the gas-phase dissociative electron attachment e⁻ + IrBr3 → IrBr2⁻ + Br; r2SCAN-D4//ωB97X-D3(BJ) (remark: not checked against measurements); thermochemical threshold energy at 0 K -0.63 eV
Mg-doped, O-deficient tetragonal ZrO₂ (P42/nmc) with Mg on 3.12% of cation sites and compensating vacancies on 1.56% of O sites, film constrained in plane to the (111) net of the polar phase, biaxially strained by 0%, own lowest-energy orientation, alloy modeled by one Zr₃₁MgO₆₃ SQS; r²SCAN (remark: the same calculation in r2SCAN+rVV10 missed its lab check); energy relative to the polar Pca21 film 21.0 meV per formula unit
monoclinic HfO₂ (P2₁/c, No. 14), complex formed by C replacing O and C replacing O, charge +1, spin 1/2, on the O site with 3 Hf at a mean 2.08 Å and the O site with 3 Hf at a mean 2.08 Å, about C1 symmetry, nucleus: Hf with 5 O at 2.08 to 2.18 Å and 2 C at 2.22 to 2.29 Å, 2.29 Å from the atom with the most spin; PBEsol on HSE06 geometries (remark: hardly checked against measurements for such a metal; the orbital term is left out, and may be large; the isotropic part lacks core polarization); isotropic ¹⁷⁷Hf hyperfine coupling a -15.9 MHz; axial ¹⁷⁷Hf hyperfine coupling b (A∥ = a + 2b) 14.7 MHz
gas-phase dissociation Mo(NtBu)F → MoF + NtBu; ωB97M-V//ωB97X-D3(BJ) (remark: not checked against measurements); bond dissociation energy at 0 K 4.67 eV
gas-phase ion-pair formation e⁻ + GaCl2(SMe) → GaCl(SMe)⁺ + Cl⁻ + e⁻; B2GP-PLYP-D3(BJ)//ωB97X-D3(BJ) (remark: not checked against measurements); thermochemical threshold energy at 0 K 8.03 eV
substitutional Y_Hf in a Mo(110)/m-HfO₂(010)/Mo(110) stack with 5.6 excess O atoms per nm², in the m-HfO₂ dielectric, 3.0 Å from the terminating plane of the electrode at interface 1, first shell of 7 O, density per area 9.4×10¹³ cm⁻²; HSE (remark: one site in one model; includes another atom's leaving its site); number of Bader electrons that the electrode gains from the defect -0.48; Bader charge of the Y atom 2.21 e
OH-terminated α-cristobalite SiO₂(101), 4.9 single SiOH/nm², reaction O-Hf(MeCp)2(OMe)* + H2O + H2O → O-Hf(MeCp)2(OH)* + MeOH + H2O (co-reactant's ligand exchange; following O-H* + Hf(MeCp)2Me(OMe) → O-Hf(MeCp)2(OMe)* + CH4; the grafted Hf is bonded to one O of the surface), slab model with a 1.63 nm² lateral cell; r2SCAN+rVV10; zero-point correction to the activation barrier (from the adsorbed state) -0.07 eV; zero-point correction to the transition-state energy (relative to the separated reactants) 0.14 eV; zero-point correction to the co-adsorption energy of both molecules before reaction 0.22 eV; zero-point correction to the reaction energy (from the separated reactants to the separated products) 0.03 eV
clean Si(001)-(2×1) whose top two atomic layers are Ge, reaction AsH3(g) → AsH2* + H* (dissociative adsorption) at the two atoms of one dimer (bare Ge and bare Ge), slab model with a 2.36 nm² lateral cell; transition-state theory on rev-vdW-DF2//r2SCAN+rVV10 (remark: r2SCAN+rVV10 missed its lab check on barriers); log10 of the rate constant of crossing the barrier in s⁻¹ (from the adsorbed state, 800 °C) 9.0; log10 of the rate constant of crossing the barrier in s⁻¹ (from the adsorbed state, 1000 °C) 9.5
TiN (Fm-3m), in tension along [110], other stresses relaxed; GGA-PBEsol; true tensile stress (at 1% tensile strain) 4.65 GPa; true tensile stress (at 2.5% tensile strain) 11.1 GPa; true tensile stress (at 5% tensile strain) 20.8 GPa; true tensile stress (at 7.5% tensile strain) 29.1 GPa; true tensile stress (at 10% tensile strain) 36.1 GPa; true tensile stress (at 12.5% tensile strain) 42.0 GPa
thermal ALD of Ru on Ru(0001) using Ru₃(CO)₁₂ and CH₃CH₂OH, doses: 10 Pa for 2 s then 100 Pa for 10 s, with 5 s purges; a mean-field microkinetic model on RPBE//rev-vdW-DF2 (worse than guessing on published processes) (remark: this model missed its lab check; the model has no sink for the precursor's carbon, so any that stays limits growth; unlimited, CVD-like growth from an endless supply of gas); net Ru growth per cycle (400 °C) 140000 atoms/nm²
gaseous TiCp2Me, name: bis(cyclopentadienyl)(methyl)titanium; ωB97M-V without VV10//ωB97X-D3(BJ); dipole moment 1.52 D
a-Si₃N₄ with 4.3 NH₂/nm² and 4.3 NH/nm², reaction [C7H5O2]* + HfCl4 → Cl* + [C7H5O2]HfCl3 at a full inhibitor layer of benzoic acid (bound by PhCOOH + NH2* → C7H5O2* + NH3; 4.3 per nm²), lateral cell area 1.16 nm², under 10 Pa of gas; transition-state theory on rev-vdW-DF2//r2SCAN+rVV10 (remark: not checked against measurements; a higher saddle may lie on the way; its edge-sharing tetrahedra may be unusually reactive; one patch of a glass that a learned potential made; the slab has a lower form; with estimated vibrations); log10 of the net rate per site in s⁻¹, ignoring competing reactions (150 °C) -32.4; log10 of the net rate per site in s⁻¹, ignoring competing reactions (250 °C) -26.6; log10 of the net rate per site in s⁻¹, ignoring competing reactions (350 °C) -22.6